| compound | space group | case | method | remark | result |
|---|---|---|---|---|---|
| L12 NbZn3 | - | - | RPBE | not checked against measurements | squared free-carrier (Drude) plasma energy 18.9 eV² |
| In-Ga-Zn oxide (amorphous, 3:2:1 metal atomic ratio) | - | In atom (neighbours O at 2.03, 2.06, 2.10, 2.21 and 2.30 Å; nearest metal Ga at 3.13 Å; 2.44 Å from the defect) at an O vacancy (charge +1; the missing O was bonded to 3 In; nearest metals In at 2.1 Å, In at 2.4 Å, In at 3.2 Å, In at 3.3 Å and Ga at 3.5 Å) | HSE06 on r2SCAN geometries | not checked against measurements; a learned potential made the glass; it may ionize in a larger cell; this method's Ga and In couplings were 30 to 70% too small in two measured radicals; the isotropic part lacks core polarization; this form is never the stable one in HSE06 | ¹¹⁵In Fermi contact hyperfine coupling 637 MHz; ¹¹⁵In A-tensor principal value (smallest by absolute value) 624 MHz; middle eigenvalue of the In-115 hyperfine matrix (ordered by magnitude) 625 MHz; ¹¹⁵In A-tensor principal value (largest by absolute value) 662 MHz |
| aqueous cleavage of the Si-N bond of Si(NH2)2(OH)-NHSiH3 (a cluster model of silicon nitride) by acetic acid | - | 3 further explicit waters, etchant at 1 mol/L, associative path | LC-ωPBE-D3(BJ)/SMD//B3LYP-D4 | this method missed its lab check; probably overstates the barrier, as another protonated group would leave first; ωB97M-V's Si-N barriers are far below those from measured etch rates | ΔG‡(25 °C, largest rise from reactants or any earlier minimum) 55.5 kJ/mol; log10 of the pseudo-first-order Eyring rate constant per bond in s⁻¹ at 25 °C and 1 mol/L etchant 3.1 |
| BaTl2 | P63/mmc, hexagonal | r2SCAN structure | r2SCAN + SOC + Boltzmann transport with a constant mean free path | the same calculation in r2SCAN missed its lab check; the mean Hall coefficient's sign depends on the scattering that is assumed | ordinary R_H at 295 K (H ∥ a, low-field limit, negative if electron-like) -56.2 ×10⁻¹⁰ m³/C; low-field ordinary R_H (295 K, H ∥ c) -82.3 ×10⁻¹⁰ m³/C; direction-averaged ordinary low-field Hall coefficient R_H at 295 K (negative for electrons) -64.9 ×10⁻¹⁰ m³/C |
| aqueous [Pd(C2H7NO)(H2O)2]²⁺ | - | square planar, singlet, ligand bound by 1 alcohol OH and 1 amine N, protonated at coordinated alcohol O; ligand, in any protonation state: ethanolamine | B3LYP-D4/C-PCM with no outer waters | - | highest harmonic vibrational frequency 3779 cm-1 |
| reaction Al(N(CH3)2)2* → Al(N(CH3)2)* + N(CH3)2* on Al-terminated RuAl(100) | - | - | optB88-vdW//rev-vdW-DF2 | the same calculation in rev-vdW-DF2 missed its lab check | transition-state energy relative to the adsorbed reactant 0.92 eV |
| HfO2/SiO2 doped with La on (001)-oriented Si | - | Si atom (bonded to 4 O at 1.61 to 1.64 Å; 1.2 Å into the amorphous SiO2 from the SiO2/HfO2 interface nearest the channel's lower face) in a stack | PBEsol ΔSCF on HSE06 geometries | atoms' shifts narrowly missed their lab check; one small model of the interface; the frozen core made Si's shifts 12% too large in test molecules; includes this model's interface dipole | ΔBE(Si 2p) vs. the mean in the Si interior 3.44 eV; initial-state (IS) term of the Si 2p core-level shift (CLS) with the mean line inside the Si taken as zero 1.42 eV; final-state contribution to the Si 2p core-level shift relative to the mean line inside the silicon 2.02 eV |
| amorphous HfF4 model | - | reaction Hf* + 4 F* + 3 Hhfac(g) → Hf vacancy + HfF(hfac)3(g) + 3 HF(g) at a top Hf atom (originally bonded to 6 F), 1.39 nm² cell | ωB97M-V//r2SCAN+rVV10 | r2SCAN+rVV10 missed its lab check on which materials etch; one site of one small amorphous model | overall ΔE per removed atom 2.29 eV |
| short-circuited NiSi2(001)/ZrO2(001)/NiSi2(001) capacitor with a ferroelectric Pca2_1 film and Si-terminated electrodes | - | 8 cation planes thick, fluorite-type NiSi2 strained to fit the film, abrupt single-domain model, polarization counted from cubic fluorite, planes counted from the interface that the polarization points away from | r2SCAN+rVV10 | not checked against measurements; the electrode is strained by up to 5.8%; an electrode reconstructed | out-of-plane polar displacement of cations relative to anions in cation layer 2 0.28 angstrom; out-of-plane polar displacement of cations relative to anions in cation layer 3 0.29 angstrom; out-of-plane polar displacement of cations relative to anions in cation layer 4 0.29 angstrom; out-of-plane polar displacement of cations relative to anions in cation layer 5 0.29 angstrom; out-of-plane polar displacement of cations relative to anions in cation layer 6 0.30 angstrom; out-of-plane polar displacement of cations relative to anions in cation layer 7 0.28 angstrom |
| amorphous SiO2 with 4.1 OH per nm² | - | reaction O-H* + MoO2Cl2 → O-MoO2Cl* + HCl at a full inhibitor layer of dichlorodimethylsilane (bound by SiMe2Cl2 + H* → SiC2H6Cl* + HCl; 2.8 per nm²), less one molecule per cell,, 1.45 nm² cell | rev-vdW-DF2//r2SCAN+rVV10 | not checked against measurements; one patch of a glass that a learned potential made; the slab has a lower form | transition-state energy relative to the separated reactants 0.37 eV; activation energy from the adsorbed state 0.88 eV; reaction energy with the products still adsorbed, referenced to the separated reactants -0.09 eV; ΔE, separated reactants → separated products 0.07 eV |
| the gas-phase reaction Zr(NMe2)(OMe)3 → Zr(NMe2)(OMe)2 + OMe | - | - | r2SCAN-D4//PBE0-D3(BJ) | not checked against measurements | BDE_298 440.4 kJ/mol |
| adsorbed AlH on Al/Sc-terminated Al3Sc(111) | - | - | rev-vdW-DF2 | - | d_min(Al_ads-Al_surf) 2.58 angstrom; length of the Al–H bond in the adsorbed state 1.59 angstrom |
| WO3(001) (monoclinic, clean surface) | - | ordered monolayer of the carboxylic acid C13H10O2 (R-COOH → RCOO* + H*, R = biphenyl-4-yl, H* on a surface anion), 3.69 molecules per nm², 2 per cell | rev-vdW-DF2 | this kind of calculation missed its lab check; protons moved, so the layer isn't quite the equation's product | monolayer thickness d between the uppermost atoms of the uncoated substrate and of the molecules, neglecting H 7.5 angstrom |
| the gas-phase dissociation CH2=CMeCOOMe → CH3C(CH2)C(O)OCH2 + H | - | parent molecule: methyl methacrylate | r2SCAN-D4//ωB97X-D3(BJ) | not checked against measurements; a structure keeps a stray imaginary mode | bond dissociation energy (BDE) at 0 K 3.93 eV |
| Ta-substituted 2H-MoS2 (P63/mmc, 2% of Mo replaced, N_Ta = 3.7×10²⁰ cm⁻³) | - | bulk layered crystal, periodic array of neutral dopants, at the undoped r2SCAN+rVV10 lattice, no spin-orbit coupling | LAK on r2SCAN+rVV10 geometries | not checked against measurements | energy of the conduction valley at K relative to the band edge (undoped host) 0.038 eV; change on doping in the energy of the conduction valley at K relative to the band edge 0.004 eV |
| one Ga atom on suspended single-layer 1T-TiS2 with a closest-spaced pair of V_S, one per face | - | at the transition state for passing through | r2SCAN+rVV10 | - | vertical distance from the sheet midplane 0.05 angstrom; net Bader charge of Ga 0.13 e; Hirshfeld magnetic moment of Ga 0.21 μB; total magnetic moment 1 μB; shortest Ga-S distance 2.34 angstrom; shortest Ga-Ti distance 2.48 angstrom |
| Hf0.5Zr0.5O2 with the monoclinic P21/c structure and 6.25% cationic substitution by Si | - | clamped to the polar phase's (111) plane at -2% biaxial strain, in its own lowest orientation, one quasi-random Hf15Zr15Si2O64 cell | r2SCAN+rVV10 | not checked against measurements; the monoclinic phase is strongly distorted | pseudocubic short-axis length 5.015 angstrom; intermediate edge length of the pseudocubic cell 5.144 angstrom; long-axis lattice parameter of the pseudocubic cell 5.358 angstrom |
| a-In-Ga-O (cation ratio In:Ga = 3:1) | - | In atom (bonded to 5 O; to 6 O without the defect; 2.30 Å from the defect) at an O vacancy (charge +2; the missing O was bonded to 4 In; nearest metals In at 2.3 Å, In at 2.3 Å, In at 2.5 Å, In at 3.0 Å and In at 3.2 Å) | HSE06 on r2SCAN geometries | such values missed their lab check, which had only other elements; a learned potential made the glass; includes a lasting rearrangement of the glass | C_Q (e²qQ/h) of ¹¹⁵In -113 MHz |
| Si(100)-(2×1), with one H on each dimer atom | - | Cl atom (bonded to Hf; one of 4 alike) of intact adsorbed HfCl4, coverage 0.85 per nm² | PBEsol ΔSCF on r2SCAN+rVV10 geometries | not checked against measurements | ΔE_B(Cl 2p3/2) relative to Hf-bonded Cl in HfCl4 gas -1.79 eV |
| In-Ga-Zn oxide (amorphous, 2:3:1 metal atomic ratio) | - | O atom (bonded to 3 Ga and 1 Zn; 3.47 Å from the defect) at an O vacancy (charge +2; the missing O was bonded to 1 In and 2 Ga; nearest metals In at 2.1 Å, Ga at 2.3 Å, Ga at 2.5 Å, Ga at 2.6 Å and Ga at 3.5 Å) | HSE06 on r2SCAN geometries | such values missed their lab check; a learned potential made the glass; the sign means little, as η is near 1 | C_Q (e²qQ/h) of ¹⁷O -2.34 MHz |
| wurtzite GaN co-doped with Mg (25% of cation sites) and Ti (25% of cation sites) | - | stress-free, one quasi-random Ga24Mg12Ti12N48 cell, single domain | hybrid DFT (HSE06) | the same calculation in r2SCAN+rVV10 missed its lab check | d33 7.9 pm/V; d31 -3.1 pm/V; d15 -2.3 pm/V; d33,f (clamped film, along c) 5.11 pm/V |
| polar orthorhombic ZrO2 (space group 29) with a cation-site Si fraction of 6.25% | - | stress-free, one quasi-random Zr30Si2O64 cell, single domain, axis 1 the long one and 3 along the polarization as counted from fluorite | r2SCAN+rVV10 | not checked against measurements | elastic tensor component C11 302 GPa; elastic tensor component C22 368 GPa; elastic tensor component C33 377 GPa; elastic tensor component C23 130 GPa; elastic tensor component C13 98 GPa; elastic tensor component C12 118 GPa |
| solid Ta(acac)(OMe)4 | - | molecular crystal, space group Pbca, 8 formula units per primitive cell | rev-vdW-DF2 | - | average tantalum–oxygen bond length 1.992 angstrom; closest approach of carbon and hydrogen atoms in different molecules 2.63 angstrom; shortest intermolecular hydrogen–hydrogen contact distance 2.13 angstrom; closest approach of oxygen and hydrogen atoms in different molecules 2.53 angstrom; closest approach of tantalum and carbon atoms in different molecules 4.21 angstrom |
| 80° (1 0 1)/(1 -1 0) asymmetric grain boundary in MnP-type NiSi | - | - | PBEsol + Landauer transport | the same calculation in r2SCAN missed its lab check on pure metals' clean boundaries; may not be converged | resistance–area product (RA) 2.04 fΩ m²; mean electron reflection probability for incidence from the (1 0 1) grain 56.7 %; mean electron reflection probability for incidence from the (1 -1 0) grain 55.0 %; Landauer conductance per unit cross-sectional area 0.2743 ×10¹⁵ S/m² |